Crystal & Symmetry & Method & Result \\
\hline
Cs2Sr(TeO4)(TeO3) & P3m1 & AFQMC on cohesion (with the RPA's size correction) & cohesive energy from auxiliary-field quantum Monte Carlo 4.00 eV/atom; correlation share of E_coh 51 % \\
Sr2HfZn & Pmma & DFT-r2SCAN & atomic volume 37.0 Å³ per atom \\